Computed values

[r2SCAN+rVV10] Cs2NaTlBi2 in Ibam: quadrupole coupling size (Na) = 1.38 MHz, highest NQR line (Na) = 0.740 MHz, field gradient Vzz (Tl) = 5.58 ×10²¹ V/m², field gradient's asymmetry (Tl) = 0.06, field gradient Vzz (Bi) = -64.9 ×10²¹ V/m², field gradient's asymmetry (Bi) = 0.01
[r2SCAN] Sc2Mn3Ni in C2/m: quadrupole coupling size (Ni) = 7.38 MHz, highest NQR line (Ni) = 4.09 MHz
[r2SCAN+rVV10] monoclinic Tl2NaRbCl4 in P2/m, No. 10: quadrupole coupling size (Na) = 0.537 MHz, highest NQR line (Na) = 0.289 MHz
[r2SCAN+U] orthorhombic FeCoNiO4 in Imma, No. 74: quadrupole coupling size (Co) = 29.8 MHz, highest NQR line (Co) = 6.39 MHz, field gradient Vzz (Fe) = 0.89 ×10²¹ V/m², field gradient's asymmetry (Fe) = 0.55
[r2SCAN+rVV10] tetragonal IrCs2Cl2F4 in I4/mmm, No. 139: quadrupole coupling size (Cl) = 42.4 MHz, highest NQR line (Cl) = 21.2 MHz, field gradient Vzz (F) = 15.8 ×10²¹ V/m², field gradient's asymmetry (F) = 0.54
[r2SCAN+rVV10] hydrohalite (NaCl·2H2O): quadrupole coupling size (Cl) = 3.18 MHz, highest NQR line (Cl) = 1.64 MHz
[r2SCAN+U] beta-manganese pyrovanadate in C2/m, No. 12: quadrupole coupling size (V) = 8.52 MHz, highest NQR line (V) = 1.82 MHz
[r2SCAN+rVV10] orthorhombic GaCaCsS3 in Cmcm, No. 63: quadrupole coupling size (Ca) = 1.56 MHz, highest NQR line (Ca) = 0.331 MHz, field gradient Vzz (Ga) = -10.1 ×10²¹ V/m², field gradient's asymmetry (Ga) = 0.25, quadrupole coupling size (Ga) = 41.8 MHz, highest NQR line (Ga) = 21.1 MHz
[r2SCAN+U] monoclinic Mn3MgCuO8 in C2/m, No. 12: quadrupole coupling size (Mg) = 8.54 MHz, highest NQR line (Mg) = 2.52 MHz
[r2SCAN] tetragonal CoLiGe in P4/nmm, No. 129: quadrupole coupling size (Co) = 6.91 MHz, highest NQR line (Co) = 1.48 MHz, field gradient Vzz (Ge) = 0.37 ×10²¹ V/m², field gradient's asymmetry (Ge) = 0.00, quadrupole coupling size (Ge) = 1.75 MHz, highest NQR line (Ge) = 0.292 MHz
[r2SCAN] YRh2GaGe in I4mm: quadrupole coupling size (Ga) = 7.53 MHz, highest NQR line (Ga) = 3.76 MHz, field gradient Vzz (Ge) = 2.84 ×10²¹ V/m², field gradient's asymmetry (Ge) = 0.00, quadrupole coupling size (Ge) = 13.4 MHz, highest NQR line (Ge) = 2.24 MHz
[r2SCAN] Sc3FeIn3Ge2 in P-62m: quadrupole coupling size (Ge) = 31.3 MHz, highest NQR line (Ge) = 5.22 MHz
[r2SCAN] cubic sodium thioarsenite in P2_13, No. 198: quadrupole coupling size (S) = 27.1 MHz, highest NQR line (S) = 13.6 MHz
[r2SCAN] MgNbCo2 in P4/mmm: quadrupole coupling size (Nb) = 29.8 MHz, highest NQR line (Nb) = 4.97 MHz, field gradient Vzz (Co) = -3.60 ×10²¹ V/m², field gradient's asymmetry (Co) = 0.00, quadrupole coupling size (Co) = 36.6 MHz, highest NQR line (Co) = 7.84 MHz
[r2SCAN] hexagonal Cr2ScB6 in P6/mmm, No. 191: quadrupole coupling size (Cr) = 7.21 MHz, highest NQR line (Cr) = 3.60 MHz, field gradient Vzz (B) = -0.69 ×10²¹ V/m², field gradient's asymmetry (B) = 0.83, quadrupole coupling size (B) = 0.682 MHz, highest NQR line (B) = 0.378 MHz
[r2SCAN+rVV10] C7H5Br2NS in P21/c: quadrupole coupling size (S) = 30.6 MHz, highest NQR line (S) = 16.6 MHz